Simulation summary

encounter complex in the gas-phase protolytic reaction of Ti(CH<sub>3</sub>)Cl<sub>3</sub> with H<sub>2</sub>O<sub>2</sub> yielding Ti(CH<sub>3</sub>)(OOH)Cl<sub>2</sub> and HCl, spin multiplicity 1 by ωB97X-D3(BJ) => Ti-Cl internuclear distance for the bond broken in going from reactants to products 2.23 Å, Ti-Cl MBO (bond broken on reaction) 0.98, H-O internuclear distance for the bond broken in going from reactants to products 0.98 Å, H-O MBO (bond broken on reaction) 0.93, Ti–O separation for the bond created by the reaction 2.29 Å, Mayer bond order (MBO) of the Ti–O bond created during the reaction 0.32
transition state of the gas-phase protolysis Ti(NH2)CpCl2 + NH3 → Ti(NH2)2CpCl + HCl, singlet pathway, elementary step 2 of 2 by ωB97X-D3(BJ) => Ti-Cl internuclear distance for the bond broken in going from reactants to products 4.03 Å, Ti-Cl MBO (bond broken on reaction) 0.04, H-N internuclear distance for the bond broken in going from reactants to products 2.43 Å, H-N MBO (bond broken on reaction) 0.00, Ti–N separation for the bond created by the reaction 1.89 Å, Mayer bond order (MBO) of the Ti–N bond created during the reaction 1.17